Computed values

At the r2SCAN+SOC level, α-MoB2 (space group P6/mmm) shows a density of states within about 0.4 eV of the Fermi level of 0.482 states/eV per atom.
At the DFT (PBEsol) level, a neutral missing Ga atom in YNiGa (space group No. 62) (24-atom cell, chemical potentials of the pure elements) shows a defect formation energy of 2.42 eV.
According to r2SCAN+SOC, a neutral Sb vacancy (site 2 of 3) in Al4AsSb3 (space group I-42m) (32-atom cell, from the pure elements) (remark: doubtful: it includes the strain energy of another functional's geometry) has a defect formation energy of 3.90 eV.
At the HSE06 hybrid DFT level, the (0 1 0) GaO surface (space group No. 71) (9.9 Å thick layer) shows an ionization potential of 5.80 eV.
According to r2SCAN+rVV10, vanadium on the Ir site in B2 IrAl (space group No. 221) (1 of 16 replaced) has a density of states within about 0.4 eV of the Fermi level of 0.193 states/eV per atom, a spin polarisation near the Fermi level of -5.09 %, a net spin moment of the cell of 2.998 μB and a largest spin moment on one atom of 2.302 μB.
At the HSE06 hybrid DFT level, a slab model of the (110) surface of MnAu<sub>2</sub>Zn (around 9 angstroms thick, outermost gold swapped out for platinum) shows a net moment of 1.16 μB per atom.
At the PBEsol+DMFT level, Co<sub>5</sub>In<sub>2</sub>Ni (space group No. 8) shows a largest lasting moment of a d shell in the paramagnet of 1.177 μB, a largest instantaneous moment of a d shell of 1.741 μB and a mass enhancement of the quasiparticles of 2.689.
At the HISS level, V<sub>2</sub>In (space group No. 139) shows an elastic constant C33 of 224.9 GPa, an elastic constant C44 of 122.2 GPa, a Poisson's ratio (Hill average) of 0.236, a longitudinal speed of sound in a polycrystal of 6.158 km/s, a transverse speed of sound in a polycrystal of 3.622 km/s and an elastic Debye temperature of 479.0 K.